First-principles data

r2SCAN+U run on FeNbV2O7 (P-1) finished: largest atomic moment = 3.78 μB, magnetisation = 0.10 T, lead of parallel spins over the best other order = -91 meV per magnetic atom
r2SCAN run on MnFe2Ir2Pt (C2/m) finished: largest atomic moment = 3.84 μB, magnetisation = 0.00 T, size of the spin polarisation at Fermi level = 0.0 %, lead of parallel spins over the best other order = -124.4 meV per magnetic atom